{"compound": "germanium nitride (Ge₃N₄)", "space_group": "I4̄3d", "system": "Ga substituting for Ge, 1 out of 12", "method": "PBE", "energy of substitution [eV]": 0.52}
{"compound": "Hf2TiMoSi4", "space_group": "Pm", "system": "Al substituting for Si (site 4 of 4), 1 in 16", "method": "PBE", "energy of substitution [eV]": 0.54}
{"compound": "GaSc2Al3N6", "space_group": "Amm2", "system": "Si substituting for N (site 4 of 6), 1 in 12", "method": "SevenNet-0 (machine-learned potential)", "energy of substitution [eV]": 5.36}
{"compound": "α-Ga2O3", "space_group": "R-3c", "system": "Zn substituting for Ga, 1 in 16", "method": "PET-OMat-S (machine-learned potential)", "energy of substitution [eV]": 2.00}
{"compound": "Cs₂PtH₆", "space_group": "Fm3̄m", "system": "Cr substituting for Pt, 1 out of 4", "method": "PET-OMat-S (machine-learned potential)", "energy of substitution [eV]": 2.93}
{"compound": "PdNi", "space_group": "P6̄m2", "system": "Co substituting for Ni, 1 out of 18", "method": "r2SCAN", "remark": "doubtful: it includes the strain energy of another functional's geometry", "energy of substitution [eV]": -0.30}
{"compound": "MgZnTe₂", "space_group": "R3m", "system": "Al substituting for Zn (site 1 of 2), 1 out of 8", "method": "PET-OMat-S (machine-learned potential)", "energy of substitution [eV]": 0.67}
{"compound": "HfSnZr2O6S2", "space_group": "Fmm2", "system": "Ti substituting for Zr, 1 in 4", "method": "r2SCAN", "remark": "doubtful: it includes the strain energy of another functional's geometry", "energy of substitution [eV]": 1.31}
{"compound": "WMoS₄", "space_group": "P6̄m2", "system": "Nb substituting for Mo, +2% (0001) epitaxial strain, dopant fraction 1/4", "method": "PET-OMat-S+D3(BJ) (machine-learned potential)", "energy of substitution [eV]": -0.60}
{"compound": "S phase (MgCuAl₂)", "system": "Li substituting for Mg, 1 out of 12", "method": "r2SCAN", "energy of substitution [eV]": -0.06}
{"compound": "TiSiO4", "space_group": "F-43m", "system": "Sb substituting for Si, 1 in 4", "method": "PBEsol", "energy of substitution [eV]": 6.18}
{"compound": "InGaAsSb", "space_group": "Pmm2", "system": "Al substituting for Ga, 1 out of 8", "method": "WC", "remark": "doubtful: it includes the strain energy of another functional's geometry", "energy of substitution [eV]": -0.21}
{"compound": "InNa₃O₂", "space_group": "Pmmm", "system": "Pb substituting for In, 1 out of 4", "method": "PBE", "energy of substitution [eV]": -0.01}
{"compound": "Ni₂₃B₆", "space_group": "Fm3̄m", "system": "Pd substituting for Ni (next to 4 Ni), 1 out of 23", "method": "PBE", "energy of substitution [eV]": -0.18}
{"compound": "coesite (silica)", "system": "B substituting for Si (site 2 of 2), 1 out of 8", "method": "PBEsol", "remark": "doubtful", "energy of substitution [eV]": 4.17}
{"compound": "In₃Ga₂", "space_group": "I4/mmm", "system": "Sn substituting for In (12-fold site), 1 out of 15", "method": "PBE+D3(BJ)", "remark": "doubtful: it includes the strain energy of another functional's geometry", "energy of substitution [eV]": 0.08}
{"compound": "GaB₂As₃", "space_group": "P3m1", "system": "Si substituting for B (site 1 of 2), 1 out of 8", "method": "r2SCAN", "energy of substitution [eV]": 0.91}
{"compound": "HfZr₄N₅", "space_group": "C2/m", "system": "O substituting for N (site 1 of 3), 1 out of 15", "method": "PBE", "remark": "doubtful: it includes the strain energy of another functional's geometry", "energy of substitution [eV]": -1.32}
{"compound": "Pb₂HfTiO₆", "space_group": "P4mm", "system": "Al substituting for Pb, 1 out of 8", "method": "PBE", "energy of substitution [eV]": -0.78}
{"compound": "rock salt lead telluride", "space_group": "Fm3̄m", "system": "Sb substituting for Te, 1 out of 16", "method": "SCAN", "remark": "doubtful: it includes the strain energy of another functional's geometry", "energy of substitution [eV]": 1.26}
{"compound": "Cd₅SeTe₄", "space_group": "R3m", "system": "As substituting for Te (site 1 of 4), 1 out of 16", "method": "LDA", "remark": "doubtful: it includes the strain energy of another functional's geometry", "energy of substitution [eV]": 1.35}
{"compound": "Sn₂S₃Se", "space_group": "Pmc2₁", "system": "P substituting for Se, 1 out of 4", "method": "PBE+D3(BJ)", "remark": "doubtful", "energy of substitution [eV]": 1.92}
{"compound": "LiBiCl6", "space_group": "R-3", "system": "Ni substituting for Li, 1 in 4", "method": "SevenNet-l3i5+D3(BJ) (machine-learned potential)", "energy of substitution [eV]": 1.84}
{"compound": "Ir4In5Ga3", "space_group": "P-43m", "system": "Ge substituting for Ga, 1 in 6", "method": "PET-OMat-S (machine-learned potential)", "energy of substitution [eV]": 0.21}
{"compound": "ilmenite-type magnesium metastannate", "space_group": "R3̄", "system": "Ga substituting for Mg, 1 out of 8", "method": "PET-OMat-S+D3(BJ) (machine-learned potential)", "energy of substitution [eV]": 2.67}
{"compound": "Zr₆AlSn", "space_group": "Pm3̄", "system": "Ge substituting for Al, 1 out of 4", "method": "r2SCAN", "energy of substitution [eV]": -0.43}
{"compound": "InGaAlAs3", "space_group": "P1", "system": "Hg substituting for Al (site 1 of 2), 1 in 4", "method": "PBE", "energy of substitution [eV]": 1.62}
{"compound": "Ga4TeSe3", "space_group": "P3m1", "system": "I substituting for Se (site 1 of 3), under +2.4% of biaxial strain in the (0001) plane, 1 in 12", "method": "r²SCAN+rVV10", "remark": "doubtful: it includes the strain energy of another functional's geometry", "energy of substitution [eV]": 1.23}
{"compound": "CoAl", "space_group": "R-3m", "system": "Ga substituting for Co, 1 in 16", "method": "optB88-vdW", "remark": "doubtful: it includes the strain energy of another functional's geometry", "energy of substitution [eV]": 0.64}
{"compound": "Mg₄ZnO₅", "space_group": "C2/m", "system": "Cl substituting for O (next to 5 Mg and 1 Zn), 1 out of 15", "method": "PBE", "remark": "doubtful: it includes the strain energy of another functional's geometry", "energy of substitution [eV]": 5.55}
{"compound": "zinc-blende CuCl", "space_group": "F-43m", "system": "Br substituting for Cl, 1 in 16", "method": "r2SCAN", "energy of substitution [eV]": 0.25}
{"compound": "simple cubic germanium", "system": "substitutional Sn dopant, 1 out of 32", "method": "r2SCAN", "energy of substitution [eV]": 0.30}